Simulation summary

cubic NbPtGa (F-43m, No. 216), holes
functional: r2SCAN + spin-orbit coupling
remark: The undoped crystal's own electrons and holes change the coefficient by 10 μV/K or more up to 10¹⁸ per cm³ at 600 K and up to 10¹⁹ at 900 K, and the second set's often at heavier doping and lower temperature too. Those values hang on the gap, and on giving electrons and holes the same relaxation time. HSE06 gives these bands a gap of 0.92 eV
Seebeck coefficient at 600 K (doping 1e+18 per cm³): 584 μV/K
Seebeck coefficient at 600 K (doping 1e+19 per cm³): 438 μV/K
Seebeck coefficient at 600 K (doping 1e+20 per cm³): 258 μV/K
Seebeck coefficient at 600 K (doping 1e+21 per cm³): 104 μV/K

γ-Mg₂GeO₄, holes
functional: r2SCAN + spin-orbit coupling
Seebeck coefficient at 600 K (doping 1e+18 per cm³): 839 μV/K
Seebeck coefficient at 600 K (doping 1e+19 per cm³): 641 μV/K
Seebeck coefficient at 600 K (doping 1e+20 per cm³): 443 μV/K
Seebeck coefficient at 600 K (doping 1e+21 per cm³): 248 μV/K

Zn2NF (Pna21), electrons
functional: HSE06 + spin-orbit coupling
Seebeck coefficient at 600 K (doping 1e+18 per cm³): -462 μV/K
Seebeck coefficient at 600 K (doping 1e+19 per cm³): -268 μV/K
Seebeck coefficient at 600 K (doping 1e+20 per cm³): -103 μV/K

NaPrTiO4 (P4/nmm), holes
functional: r2SCAN + spin-orbit coupling
Seebeck coefficient at 600 K (doping 1e+18 per cm³): 837 μV/K
Seebeck coefficient at 600 K (doping 1e+19 per cm³): 638 μV/K
Seebeck coefficient at 600 K (doping 1e+20 per cm³): 440 μV/K
Seebeck coefficient at 600 K (doping 1e+21 per cm³): 244 μV/K